Simulation summary

At the GGA-PBEsol level, a Zn-on-Ge substitution (Zn_Ge) (next to 2 Ge, 3 Mo, 3 Si and 2 W) in Ge3MoSiW (Amm2, no. 38) (1 in 18) shows an electronic density of states near the Fermi level (within about 0.4 eV) of 0.271 states/eV per atom.
According to PET-OMat-S (machine-learned potential), a neutral As-site vacancy (V_As) in As2HfNi2 (P-3m1, no. 164) (30-atom cell, from the pure elements) has a formation energy E_f of 2.68 eV.
At the r²SCAN level, a neutral Ge-site vacancy (V_Ge) in Ge2SiTi6 (P31m, no. 157) (54-atom cell) shows an electronic density of states near the Fermi level (within about 0.4 eV) of 0.710 states/eV per atom.
At the r²SCAN level, AlAs2Ga (P-3m1, no. 164) shows a unit cell dimension a of 3.774 Å, a unit cell dimension c of 6.058 Å, a theoretical density of 5.480 g/cc, an average nearest-neighbor distance ⟨d_NN⟩ of 2.641 Å and a minimum distance between any two atoms of 2.628 Å.
According to GAM, Ba3MnN3 (P63/m, no. 176) has an electronic density of states near the Fermi level (within about 0.4 eV) of 0.447 states/eV per atom, a spin polarization P close to the Fermi level of 60.17 % and a largest atomic spin magnetic moment of 1.196 μB.
At the GGA-PBEsol level, a (11-20)-oriented CuIr4RuW2 surface (P3m1, no. 156) (5.5 Å film) shows an electronic density of states near the Fermi level (within about 0.2 eV) of 1.150 states/eV per atom.
At the GGA-PBEsol level, AgCo2Cu (R3m, no. 160) shows a longitudinal wave velocity of the polycrystalline aggregate of 5.220 km/s, an aggregate shear-wave velocity V_S of 2.638 km/s and a Debye temperature (elastic) of 381.0 K.
At the vdW-DF-cx level, a Ga-on-Cu substitution (Ga_Cu) in Cu3O4Sr (Pm-3n, no. 223) (1 in 12) (remark: doubtful: it includes the strain energy of another functional's geometry) shows a substitution energy E_sub of -1.86 eV.
According to HSE06, a Cu-on-Mo substitution (Cu_Mo) (site 2 of 2) in beta′-MoO3 (P21/c, no. 14) (1 in 8) (remark: doubtful: the cell isn't fully relaxed) has a calculated largest energy gap near the Fermi level of 1.774 eV, a calculated energy gap between occupied and unoccupied states of 1.774 eV, a net magnetic moment of the simulation cell (spin only) of 5 μB and a largest atomic spin magnetic moment of 1.254 μB. Experimentally, undoped MoO3 (α) has a band gap of 3.0 eV (approximate, reported values vary from 2.7 to 3.2 eV).
At the GGA-PBEsol level, a Na-on-Rb substitution (Na_Rb) (site 1 of 3) in Au2KRb3Sb2 (Pm, no. 6) (1 in 12) shows a calculated largest energy gap near the Fermi level of 0.953 eV and a calculated energy gap between occupied and unoccupied states of 0.953 eV.
According to GGA-PBEsol, a (0 1 0)-oriented O6SrV2 surface (C2/m, no. 12) (3.6 Å film) has a calculated bandgap energy of 2.48 eV.
According to r²SCAN+D3(BJ)-ATM, a (11-20)-oriented MgRh4Zr3 surface (R-3m, no. 166) (11.4 Å film) has a vacuum work function of 4.11 eV.
At the r²SCAN level, a neutral Y-site vacancy (V_Y) in GePRu2Y (I4mm, no. 107) (25-atom cell) shows an avg. 1NN radial relaxation around the defect (+ outward, − inward) of 0.004 Å and a max. displacement of host atoms of 0.046 Å.
According to r²SCAN, a (11-20)-oriented As2HfP2Ti3 surface (P3m1, no. 156) (5.3 Å film) has a vacuum work function of 4.32 eV.
According to r²SCAN, an In-on-Ni substitution (In_Ni) in tetrataenite (FeNi) (1 in 16) has a unit cell dimension a of 2.520 Å, a unit cell dimension c of 3.605 Å, a ⟨d_NN⟩ (dopant site, 12-fold coordination) of 2.624 Å and a volumetric strain based on volume per atom of 2.561 %.
At the r²SCAN+rVV10 level, a 2D sheet of SSe3Sn2 (Pmn21, no. 31) (1 layer) shows a calculated smallest direct gap of 1.303 eV.
According to GGA-PBEsol, a Ga-on-In substitution (Ga_In) in damiaoite (In2Pt) (6.25% Ga) has an electronic density of states near the Fermi level (within about 0.4 eV) of 0.415 states/eV per atom.
According to HSE06, Fe5MnNi6 (Cm, no. 8) has a calculated bandgap energy of 0.00 eV.
At the r²SCAN level, CdCsCuSe2 (Cmme, no. 67) shows a cell volume per atom of 30.0 Å^3/atom.
At the LDA level, a 2D sheet of gamma-BrH4N (P4/nmm, no. 129) (2 layers) shows a cleavage energy of 0.51 J/m².
At the MS-PBEl level, CoRuV6 (Pm-3, no. 200) shows an electronic density of states near the Fermi level (within about 0.4 eV) of 0.853 states/eV per atom.
At the LDA level, an In-on-Ge substitution (In_Ge) in Ge3Hf5 (P63/mcm, no. 193) (1 in 12) shows an electronic density of states near the Fermi level (within about 0.4 eV) of 0.519 states/eV per atom.
According to r²SCAN+rVV10, Ag12BiLa12Sb11 (P31m, no. 157) has a calculated energy gap between occupied and unoccupied states of 0.000 eV.
According to HISS, ZrTiNb2Mn8 (P3m1) has a calculated bandgap energy of 0.00 eV.
At the HSE06+BSE level, Mg3S2Se (Cm, no. 8) shows a n at 589 nm including e–h interaction of 2.269.
At the HSE12s level, a (0 1 0)-oriented CrMnO8Sb2 surface (Cmmm, no. 65) (9.9 Å film) (remark: not the ground state) shows a net magnetic moment μ of 0.58 Bohr magnetons per atom.
At the r²SCAN level, a (10-10)-oriented Ge2Ni6Si surface (P-62m, no. 189) (5.6 Å film) shows a vacuum work function of 4.85 eV.
At the r²SCAN level, a neutral C-site vacancy (V_C) (next to 1 Mo, 2 Nb and 3 Ta) in C7Mo2NbTa4 (Cm, no. 8) (42-atom cell) shows an electronic density of states near the Fermi level (within about 0.4 eV) of 0.382 states/eV per atom.
According to HSE12, Cl6KV (Imm2, no. 44) has a calculated bandgap energy of 2.21 eV.
According to r²SCAN+SOC, BBi2Sc4 (I4/mmm, no. 139) has an electronic density of states near the Fermi level (within about 0.4 eV) of 0.600 states/eV per atom.
According to r²SCAN+D3(BJ), a Bi-on-S substitution (Bi_S) (site 3 of 4) in Pt4S4Se3Te (Pm, no. 6) (1 in 8) has a unit cell dimension a of 6.441 Å, a unit cell dimension b of 3.728 Å, a unit cell dimension c of 10.13 Å, a ⟨d_NN⟩ (dopant site, 3-fold coordination) of 2.724 Å and a volumetric strain based on volume per atom of 1.279 %.
According to r²SCAN, neutral antisite Nb on the Sr sublattice (Nb_Sr) (site 2 of 2) in Fe2NbO9Sr3 (P-3m1, no. 164) (45-atom cell) has an avg. 1NN radial relaxation around the defect (+ outward, − inward) of -0.144 Å and a max. displacement of host atoms of 0.927 Å.